Simulation summary

formula & symmetry & system & functional & result \\
\hline
La2NiSi3 & Pmm2 & on the lattice of Sr2NiSi3 & r²SCAN & mean distance to the nearest neighbour 2.615 Å; mean distance from the La site to its 12 nearest neighbours 3.317 Å \\
KH (potassium hydride) & Pm-3m, No. 221 & same cell size and shape as RbH & HSE & mean distance to the nearest neighbour 3.113 Å; mean distance from the K site to its 8 nearest neighbours 3.113 Å \\